Calculated properties

When chalcopyrite beryllium silicon nitride is calculated with LDA, the computed band gap is 3.46 eV.
We ran mTASK on Pd₄NiCoFe₂P₄ in I4̄2m, No. 121 (+6.75% [100]/[001] shear strain) and found that its computed band gap is 0.00 eV.
We ran GW (G₀W₀@HSE06) on ZrAg₃KSe₄ in P4̄3m, No. 215 and found that its computed band gap is 2.49 eV.
We ran r2SCAN on Cd4SSeTe2 in R3m (-0.5% biaxial strain in the (0001) plane) and found that its computed band gap is 0.49 eV.
When Al₂Sr₃As₃P in C2, No. 5 ([100] axis strained uniaxially by -1.2%) is calculated with GLLB-SC, the computed band gap is 2.65 eV.
We ran HSE06 on NiPdV in P6̄m2, No. 187 and found that its computed band gap is 0.00 eV.
When CuAgY in I4mm, No. 107 is calculated with LDA, the computed band gap is 0.00 eV.
When MoHf₃Se₅Te₃ in P3m1, No. 156 is calculated with r²SCAN+rVV10, the computed band gap is 0.00 eV.
We ran HSE03 on PdAg₅ in R32, No. 155 and found that its computed band gap is 0.00 eV.
We ran DD-r²SCANH on RbHS in R3m (at 3 GPa) and found that its computed band gap is 6.16 eV.
We ran HSE06 on wurtzite beryllium oxide in P6₃mc, No. 186 ([0001] axis strained uniaxially by -1.5%) and found that its computed band gap is 9.58 eV. Experimentally, unstrained BeO (P63mc) has a band gap of 10.6 eV.
We ran HSE06 on InCsSe₂ in I4̄m2, No. 119 (keeping the CsInTe₂ lattice) and found that its computed band gap is 1.35 eV. In the lab, unstrained InCsSe2 (phase not stated) shows a band gap of 2.81 eV.